{"formula": "C₁₈H₁₈ClNO", "sg": "P-1, No. 2", "xc": "r²SCAN+rVV10", "quadrupole coupling size (N) [MHz]": 3.12, "highest NQR line (N) [MHz]": 2.83, "field gradient Vzz (Cl) [×10²¹ V/m²]": 34.6, "field gradient's asymmetry (Cl)": 0.14, "quadrupole coupling size (Cl) [MHz]": 68.4, "highest NQR line (Cl) [MHz]": 34.3}
{"formula": "Al₃Ba₄Sn", "sg": "Pmm2, No. 25", "xc": "r2SCAN meta-GGA", "mean Bader charge (Ba) [e]": 1.13, "mean Bader charge (Al) [e]": -0.90, "mean Bader charge (Sn) [e]": -1.81}
{"formula": "CaNiO₈Os₂", "sg": "Cmmm, No. 65", "xc": "r²SCAN+U", "electrons per atom (filled shells, Ni 3d)": 8.2, "band centre from the Fermi level (filled shells, Ni 3d) [eV]": -4.06, "electrons per atom (filled shells, Os 5d)": 5.1, "band centre from the Fermi level (filled shells, Os 5d) [eV]": -5.24, "electrons per atom (filled shells, O 2p)": 4.9, "band centre from the Fermi level (filled shells, O 2p) [eV]": -4.45}
{"formula": "TlAgPuS3", "sg": "Cmcm", "xc": "r²SCAN shifted to the HSE06 gap", "calculated onset above band gap [eV]": 0.40, "onset of direct absorption at 10 per μm [eV]": 1.46, "direct absorption at 589 nm [per μm]": 21, "efficiency of an ideal solar cell 0.5 μm thick by direct absorption [%]": 19.5}
{"formula": "X2-Er₂O₅Si", "sg": "C2/c, No. 15", "xc": "r2SCAN meta-GGA", "remark": "4f levels left out", "gap slope with pressure [meV/GPa]": 57.1, "calculated gap slope with log volume [eV]": -5.60, "calculated least direct gap slope with log volume [eV]": -5.76, "hydrostatic bulk modulus [GPa]": 98.1}
{"formula": "AgF₁₀PXe₂", "sg": "I4/mcm, No. 140", "xc": "r²SCAN with spin–orbit coupling", "valence spin splitting [meV]": 0.00, "valence spin splitting coefficient α [eV Å]": 0.00, "conduction spin splitting [meV]": 0.00, "conduction spin splitting coefficient α [eV Å]": 0.00}
{"formula": "Fe(N2H5)2(SO4)2", "sg": "P-1", "xc": "HSE06 hybrid DFT", "calculated least direct gap [eV]": 4.22}
{"formula": "MnNdOSb", "sg": "P4/nmm, No. 129", "xc": "r2SCAN meta-GGA", "sizes of spin moments without 4f moments (with spin-orbit coupling, Mn) [μB]": 4.04}
{"formula": "CdCsCuF₆", "sg": "Imma, No. 74", "xc": "r2SCAN meta-GGA", "distance to the next valence band of its spin [eV]": 0.41}
{"formula": "Ba₂BiO₆V", "sg": "Cmc2₁, No. 36", "xc": "r2SCAN meta-GGA", "bulk modulus [GPa]": 43}
{"formula": "AuRhSb₄", "sg": "P2₁/c, No. 14", "xc": "r2SCAN meta-GGA", "interband ε2 (3 eV)": 21, "interband ε2 (5 eV)": 7.4}
{"formula": "Ca3Y3MgSe8", "sg": "R-3m", "xc": "r²SCAN+rVV10", "resistivity times mean free path along worst axis [×10⁻¹⁶ Ω m²]": 44.8}
{"formula": "Br₆CsLiPt", "sg": "P312, No. 149", "xc": "r²SCAN+rVV10 shifted to the HSE06 gap", "onset of direct absorption at 1 per μm [eV]": 2.87, "calculated onset above band gap [eV]": 0.02, "onset of direct absorption at 10 per μm [eV]": 2.97, "direct absorption at 589 nm [per μm]": 0.00, "efficiency of an ideal solar cell 0.5 μm thick by direct absorption [%]": 6.2}
{"formula": "CrCsO₂P₂SSe₄", "sg": "C2, No. 5", "xc": "r²SCAN+rVV10", "electron mass (at 4° from [10−1]) [m_e]": 0.30, "electron mass (along b) [m_e]": 5.0, "electron mass (at 20° from the normal to the ab plane) [m_e]": 6.4}
{"formula": "MgPt₅Sb", "sg": "P4/mmm, No. 123", "xc": "r2SCAN meta-GGA", "plasma frequency [eV]": 4.43, "rms Fermi velocity [×10⁵ m/s]": 5.42, "resistivity times mean free path [×10⁻¹⁶ Ω m²]": 16.0, "lowest plasma frequency [eV]": 4.43, "highest plasma frequency [eV]": 4.44, "resistivity times mean free path along best axis [×10⁻¹⁶ Ω m²]": 15.2}
{"formula": "PtTa₄Zr₉", "sg": "P6₃/mmc, No. 194", "xc": "r2SCAN meta-GGA", "states at Fermi level with spin-orbit coupling [per eV per atom]": 1.13, "cohesive energy with spin-orbit coupling [eV/atom]": 6.27}